First-principles data

At the PBE+D3(BJ) level, Hf2S3Se (P3m1) (+2.25% shear strain between [0001] and [11-20]) shows a mean distance to the nearest neighbour of 2.562 Å, a shortest distance from Hf to its first shell of neighbours of 2.532 Å and a longest distance from Hf to its first shell of neighbours of 2.669 Å. At the DFT-PBE level, C15 LaNi2 (Fd-3m, no. 227) (+1% biaxial strain in the (110) plane, other dimensions held) shows a mean distance to the nearest neighbour of 2.766 Å, a shortest distance from La to its first shell of neighbours of 3.064 Å and a longest distance from La to its first shell of neighbours of 3.217 Å.